Ga4SeS5 (P1, No. 1) was studied in DD-RSH-CAM with spin-orbit coupling, where its calculated energy gap equals 3.13 eV. HgMnWBr7 (C2/m, No. 12) was studied in r²SCAN+U+rVV10, where its formation energy per atom equals -0.76 eV/atom.